First-principles data

When CrGe2In3La3 in P-62m, hexagonal is calculated with r2SCAN+SOC, the orbital moments (spins along c, La) is -0.005 μB and the orbital moments (spins along c, Cr) is -0.026 μB. We ran r2SCAN+SOC on MnAg2Au9 in P4/mmm and found that its orbital moments (spins along a, Mn) is -0.002 μB and its orbital moments (spins along c, Mn) is -0.001 μB. When CoIrCuGe in F-43m is calculated with r2SCAN+SOC, the orbital moments (spins along [1 −1 1], Co) is 0.029 μB, the orbital moments (spins along [1 −1 1], Ir) is -0.027 μB, the orbital moments (spins along [110], Co) is 0.023 μB and the orbital moments (spins along [110], Ir) is 0.018 μB. When AlFeGaNi in Pmmm, orthorhombic is calculated with r2SCAN+SOC, the orbital moments (spins along b, Fe) is 0.039 μB and the orbital moments (spins along c, Fe) is 0.048 μB. When CoGa2La in Cmmm, orthorhombic is calculated with r2SCAN+SOC, the orbital moments (spins along [1 −2 0], Co) is 0.094 μB. We ran r2SCAN+SOC on Ba2FeO6Ru in Fm-3m, cubic and found that its orbital moments (spins along [1 1 −1], Fe) is 0.023 μB, its orbital moments (spins along [1 1 −1], Ru) is -0.012 μB, its orbital moments (spins along [1 −1 0], Fe) is 0.022 μB and its orbital moments (spins along [1 −1 0], Ru) is -0.013 μB. We ran r2SCAN+SOC on B2CoY in Pnma, orthorhombic and found that its orbital moments (spins along c, Co) is 0.029 μB. When Fe2V3W in P4/mmm, tetragonal is calculated with r2SCAN+SOC, the orbital moments (spins along c, W) is -0.013 μB, the orbital moments (spins along a, W) is -0.020 μB and the orbital moments (spins along a, Fe) is 0.055 μB. We ran r2SCAN+SOC on CoCrO6W in P4_2nm, tetragonal and found that its orbital moments (spins along c, Co) is 0.004 μB, its orbital moments (spins along c, Cr) is -0.028 μB, its orbital moments (spins along c, W) is -0.004 μB, its orbital moments (spins along b, Co) is 0.006 μB, its orbital moments (spins along b, Cr) is -0.023 μB and its orbital moments (spins along b, W) is -0.004 μB. We ran r2SCAN+SOC on TiAu4In in Pmmm and found that its orbital moments (spins along c, Ti) is 0.065 μB. When AlMnNi4 in C2/m, monoclinic is calculated with r2SCAN+SOC, the orbital moments (spins along b, Mn) is 0.017 μB and the orbital moments (spins along [1 0 0.13], Mn) is 0.019 μB. When FeFrSe2 in C2/c, monoclinic is calculated with r2SCAN+SOC, the orbital moments (spins along b, Fe) is 0.067 μB and the orbital moments (spins along [1 0 0.96], Fe) is 0.071 μB. When NiAs-type CrTe in P6_3/mmc, hexagonal is calculated with r2SCAN+SOC, the orbital moments (spins along c, Cr) is 0.013 μB, the orbital moments (spins along c, Te) is 0.028 μB, the orbital moments (spins along [120], Cr) is 0.017 μB and the orbital moments (spins along [120], Te) is 0.026 μB. We ran r2SCAN+SOC on LaCo2Al in R-3m and found that its orbital moments (spins along c, Al) is -0.003 μB and its orbital moments (spins along a, Al) is 0.002 μB. When Cr2PtTe6 in P-31m, trigonal is calculated with r2SCAN+SOC, the orbital moments (spins along c, Pt) is 0.011 μB, the orbital moments (spins along c, Cr) is 0.008 μB, the orbital moments (spins along c, Te) is 0.016 μB, the orbital moments (spins along [1 −1 0], Pt) is 0.003 μB, the orbital moments (spins along [1 −1 0], Cr) is 0.001 μB and the orbital moments (spins along [1 −1 0], Te) is 0.015 μB. We ran r2SCAN+SOC on FePtRuTa in Pmmm, orthorhombic and found that its orbital moments (spins along a, Ru) is 0.016 μB and its orbital moments (spins along a, Pt) is 0.006 μB. We ran r2SCAN+SOC on Co5Ni4Pt4 in I4/m, tetragonal and found that its orbital moments (spins along c, Ni) is 0.039 μB, its orbital moments (spins along c, Pt) is 0.098 μB, its orbital moments (spins along a, Ni) is 0.045 μB and its orbital moments (spins along a, Pt) is 0.093 μB. When BaMn3As3 in P63/m is calculated with r2SCAN+SOC, the orbital moments (spins along c, Mn) is 0.017 μB, the orbital moments (spins along c, As) is 0.002 μB, the orbital moments (spins along a, Mn) is 0.018 μB and the orbital moments (spins along a, As) is -0.001 μB. When Pt9RhSn2 in P4/mmm, tetragonal is calculated with r2SCAN+SOC, the orbital moments (spins along c, Rh) is 0.055 μB and the orbital moments (spins along a, Rh) is 0.085 μB. We ran r2SCAN+SOC on AgMnS4Zn2 in I-42m, tetragonal and found that its orbital moments (spins along c, Mn) is 0.004 μB and its orbital moments (spins along a, Mn) is -0.003 μB. When Pd14SnV in P4/mmm, tetragonal is calculated with r2SCAN+SOC, the orbital moments (spins along a, V) is 0.020 μB. We ran r2SCAN+SOC on CoNi2Rh in I-4m2, tetragonal and found that its orbital moments (spins along c, Rh) is 0.053 μB and its orbital moments (spins along a, Rh) is 0.059 μB. When AuMnPd6 in P4/mmm, tetragonal is calculated with r2SCAN+SOC, the orbital moments (spins along c, Mn) is 0.015 μB and the orbital moments (spins along a, Mn) is 0.015 μB. We ran r2SCAN+SOC on CrIO8S2 in C2/m, monoclinic and found that its orbital moments (spins along [0.37 −0.03 1], Cr) is -0.030 μB and its orbital moments (spins along [1 −0.53 −0.16], Cr) is -0.028 μB.